First-principles data

Ho2SbO2 (space group I4/mmm) by PBEsol => electronic density of states near the Fermi level (within about 0.2 eV) 2.094 states/eV per atom, electron spin polarization in an energy window around EF -94.00 %, maximum spin magnetic moment on a single atom 3.730 μB
Au2Pt (space group P-3m1, no. 164), (11-20)-oriented surface, 5.7 Å thick film by r2SCAN => electronic density of states near the Fermi level (within about 0.2 eV) 0.531 states/eV per atom